formula	symmetry	system	functional	remark	result
Ti3Bi6TeO18	No. 1	self-trapped hole	r2SCAN	-	self-trapping energy E_ST 0.45 eV; trap level above the valence band edge 1.13 eV; structural distortion energy ΔE_dist 0.68 eV; hopping energy barrier E_hop 0.19 eV
defect chalcopyrite Al2CdTe4	-	self-trapped hole	r2SCAN+rVV10	no self-trapped carrier was found	self-trapping energy E_ST 0.00 eV
ordered In0.25Al0.75Sb	No. 215	self-trapped electron	r2SCAN+rVV10	no self-trapped carrier was found	self-trapping energy E_ST 0.00 eV
barium hexafluorozirconate	No. 67	self-trapped hole	r2SCAN	-	self-trapping energy E_ST 2.06 eV; trap level above the valence band edge 5.11 eV; structural distortion energy ΔE_dist 3.05 eV